Computed values

| formula | symmetry | functional | formation energy [eV per atom] |
|---|---|---|---|
| manganese iron iridium oxide (MnFeIrO$_{6}$) | P4$_{2}$nm | r2SCAN | -1.45 |